First-principles data

Q: What does r2SCAN give for the (010) surface of MnFe4Ga [P-1]?
A: The E_vac − E_F is 4.1 eV.

Q: What does r2SCAN give for the (010) surface of Pd5Au4Sn [Cmmm]?
A: The E_vac − E_F is 5.2 eV.

Q: What does r2SCAN give for the (010) surface of ScTi2N3 [Immm]?
A: The E_vac − E_F is 2.5 eV.

Task: estimate the r2SCAN result for the (0001) surface of Hf4GaSn2N2 [P-6m2].
Answer: E_vac − E_F 5.0 eV

Task: estimate the r2SCAN result for the (010) surface of Ta5CN4 [Amm2].
Answer: E_vac − E_F 4.6 eV

Task: estimate the r2SCAN result for the (110) surface of B8SbAs7 [F-43m].
Answer: E_vac − E_F 5.2 eV

Task: estimate the r2SCAN result for the (102) surface of FeCoSi2 [P21].
Answer: E_vac − E_F 4.7 eV

Q: What does r2SCAN give for the (301) surface of ZrAg3 [I4/mmm]?
A: The E_vac − E_F is 4.2 eV.

Q: What does PBEsol give for the (0001) surface of Ni2In2Al [P-3m1] (spin polarization neglected)?
A: The E_vac − E_F is 4.2 eV.

Q: What does r2SCAN give for the (110) surface of HfPd7 [Fm-3m]?
A: The E_vac − E_F is 4.6 eV.

Task: estimate the r2SCAN result for the (213) surface of W4ReB2P [I4/mcm].
Answer: E_vac − E_F 4.8 eV

Q: What does r2SCAN give for the (110) surface of Ac3BC2N [P2/m]?
A: The E_vac − E_F is 1.8 eV.

Q: What does r2SCAN give for the (001) surface of SrOsAl4 [Pmma]?
A: The E_vac − E_F is 2.6 eV.

Q: What does r2SCAN give for the (10-11) surface of Ta7N9 [P321]?
A: The E_vac − E_F is 3.5 eV.

Q: What does r2SCAN give for the (100) surface of TaOsIr [Pnma]?
A: The E_vac − E_F is 4.6 eV.

Q: What does r2SCAN give for the (101) surface of KAu3Ga4 [P4/mmm]?
A: The E_vac − E_F is 3.3 eV.

Task: estimate the r2SCAN result for the (001) surface of Hf2TaC3 [Immm].
Answer: E_vac − E_F 3.5 eV

Task: estimate the r2SCAN+D4 result for the (0001) surface of Pt5Te6 [R-3m].
Answer: E_vac − E_F 4.7 eV

Task: estimate the r2SCAN result for the (110) surface of Li2RuAl [F-43m].
Answer: E_vac − E_F 3.8 eV

Q: What does r2SCAN give for the (110) surface of ZrPt8Be4 [I4/mmm]?
A: The E_vac − E_F is 4.8 eV.

Q: What does r2SCAN+rVV10 give for the (10-10) surface of LuScSb2 [P-3m1]?
A: The E_vac − E_F is 4.8 eV.

Q: What does r2SCAN+rVV10 give for the (131) surface of Ra6AgS5 [Cmcm]?
A: The E_vac − E_F is 1.8 eV.

Task: estimate the r2SCAN result for the (100) surface of KSbO3-type Bi3Ir3O11.
Answer: E_vac − E_F 4.6 eV

Q: What does r2SCAN+D4 give for the (20-21) surface of LiTa2S6 [P-31m]?
A: The E_vac − E_F is 5.9 eV.